Within HSE06 on HSE06+D3(BJ) geometries, an S atom (bonded to 3 W at 2.38 to 2.39 Å; 3.0 Å from the defect's centre; 1.6 Å into the monolayer WS2 from the interface) at an O dangling bond (backed by two Hf) with Cl in place of the O (charge 0; 1.0 Å into the amorphous HfO2 from the interface) in a stack of amorphous HfO2 on monolayer WS2 (remark: one small model of the interface) is found to have an IAO-derived net atomic charge q(S) in the ground state of -0.16 e.